| formula | functional | remark | result |
|---|---|---|---|
| amorphous Hf0.8Ca0.2O1.8/4H-SiC stack | r2SCAN with hybrid band edges | a learned potential made the glass; this method failed a lab check: barrier for electrons | conduction band offset (Hf0.8Ca0.2O1.8 minus 4H-SiC) 0.711 eV |
| Im-3m Mo(111) on R-3m SrUO4(01-12) | r2SCAN+rVV10 with HSE06 band edges | this method failed a lab check: a barrier's change between two metals on one substrate | Schottky barrier Φn 0.54 eV; Schottky barrier Φp 2.83 eV |